Calculated properties

Si: the Si(001) surface with 2 Br and 1 H added, and 2 Si removed, structure 5c6a05; PBEsol; energy relative to the initial configuration: -0.09 eV